a-SiO2 (4.1 OH/nm²), reaction O-H* + MoO2Cl2 → O-MoO2Cl* + HCl at a full inhibitor layer of ethanol (bound by EtOH + OH* → C2H5O* + H2O; 3.4 per nm²), surface cell area 1.45 nm², p = 10 Pa; transition-state theory on HSE06-D3(BJ)//r²SCAN+rVV10 (remark: not checked against measurements; one patch of a glass that a learned potential made; the slab has a lower form; with estimated vibrations); log10(net TOF / s⁻¹) at 250 °C, without competing reactions: -7.1; log10(net TOF / s⁻¹) at 400 °C, without competing reactions: -5.8; log10(net TOF / s⁻¹) at 550 °C, without competing reactions: -4.9
a-Si3N4 with 4.3 NH2/nm² and 4.3 NH/nm², reaction N-H* + HfCp(NMe2)3 → N-Hf(C5H5)(NMe2)2* + HNMe2 (HfCp(NMe2)3 = (cyclopentadienyl)tris(dimethylamido)hafnium) at a full inhibitor layer of 1,2,4-triazole (bound by triazole + NH2* → C2H2N3* + NH3; 3.4 per nm²), surface cell area 1.16 nm², p = 10 Pa; transition-state theory on HSE06-D3(BJ)//r²SCAN+rVV10 (remark: not checked against measurements; an unconfirmed saddle; its edge-sharing tetrahedra may be unusually reactive; one patch of a glass that a learned potential made; the separated products may be too high; the slab has a lower form; with estimated vibrations); log10(net TOF / s⁻¹) at 150 °C, without competing reactions: -2.4; log10(net TOF / s⁻¹) at 250 °C, without competing reactions: -2.7; log10(net TOF / s⁻¹) at 350 °C, without competing reactions: -2.9